Calculated properties

At the DFT-r2SCAN level, V4Ni5Sb5 (space group I-4) shows a calculated density of 7.42 g cm⁻³, an energy relative to the most stable decomposition products of 16 meV atom⁻¹, a cohesive energy of the solid of 4.15 eV per atom and an electronic DOS g(EF) of 0.62 per eV per atom.
Experimentally, P (white (cubic), I-43m) has a density of 1.82 g/cm³. According to optB86b-vdW, P (phosphorus) (space group No. 139) has a calculated density of 3.40 g cm⁻³, an energy relative to the most stable decomposition products of 105 meV atom⁻¹ and an electronic DOS g(EF) of 0.36 per eV per atom.
According to DFT-r2SCAN, Mn₃Os (space group No. 71) has a calculated density of 10.70 g cm⁻³, a cohesive energy of the solid of 4.53 eV per atom and an electronic DOS g(EF) of 0.52 per eV per atom.
At the DFT-r2SCAN level, LiAsO₂ (lithium metaarsenite) (space group No. 13) shows a calculated density of 3.57 g cm⁻³, an energy relative to the most stable decomposition products of 32 meV atom⁻¹ and a cohesive energy of the solid of 4.24 eV per atom.